Simulation summary

Within HSE06, Mn substituting for Zn in rhombohedral GaInZnO4 (No. 160) (ordered structure, charge state +1, 4 unpaired electrons) (remark: its small supercell probably lowers the symmetry) is found to have a nearest-neighbor Mn–O distance of 1.90 Å, a radial force constant of the shortest Mn–O pair of 7.5 eV/Å², a Mn–O distance (2nd to 3rd nearest O atoms) of 1.97 Å, a k_stretch(Mn–O) for the 2nd–3rd closest O atoms to Mn of 4.4 eV/Å², an interatomic distance r(Mn–O) to the 4th closest O atom of 1.98 Å and a spring constant along the line from manganese to the 4th closest oxygen atom of 4.0 eV/Å².